Simulation summary

We ran r2SCAN+SOC on CoB$_{2}$ (space group P6$_{3}$/mmc) and found that its density of states within about 0.2 eV of the Fermi level is 0.397 states/eV per atom. When ZnCN$_{2}$ (space group R$\bar{3}$m) is calculated with GLLB-SC, the mean electron effective mass is 0.68 electron masses. We ran PBEsol on CoPt8 (space group I4/mmm) and found that its density of states within about 0.2 eV of the Fermi level is 1.383 states/eV per atom, its spin polarisation near the Fermi level is -33.01 %, its shear modulus (Hill average) is 95.50 GPa, its Young's modulus (Hill average) is 257.2 GPa, its elastic constant C11 is 418.1 GPa and its elastic constant C12 is 185.5 GPa. When YAlO$_{3}$ (space group Pnma) (uniaxial ε_[100] = +2.4%, ε$_{⊥}$ = 0) is calculated with r2SCAN, the mean distance to the nearest neighbour is 1.983 Å, the shortest distance from Y to its first shell of neighbours is 2.265 Å and the longest distance from Y to its first shell of neighbours is 2.574 Å. We ran r2SCAN on MgZn$_{2}$S$_{2}$Se (space group I$\bar{4}$m2) and found that its mean electron effective mass is 0.20 electron masses. When ordered Cd$_{0.5}$Zn$_{0.5}$SiSb$_{2}$ (space group I$\bar{4}$) is calculated with r2SCAN, the formation energy is 0.00 eV per atom. When AcInF6 (space group R-3m) (at 8 GPa) is calculated with PBEsol, the volume is 13.0 Å³ per atom. We ran LDA on CaAuAl (space group P-62m) and found that its volume is 20.2 Å³ per atom. We ran PBEsol on ordered Sn$_{0.125}$Ge$_{0.25}$Si$_{0.625}$ (space group R3m) and found that its formation energy is 0.08 eV per atom. We ran PET-OMAD-S (machine-learned potential) on ordered HgSe$_{0.25}$Te$_{0.75}$ (space group I$\bar{4}$2m) and found that its bulk modulus is 42 GPa. We ran rVV10 on BiN$_{2}$F$_{5}$ (space group Immm) (+3.6% shear deformation between [010] and [100]) and found that its calculated smallest direct gap is 2.115 eV. When BaMgAu$_{2}$Al$_{2}$ (space group P$\bar{3}$m1) is calculated with HISS+SOC, the calculated band gap is 0.00 eV.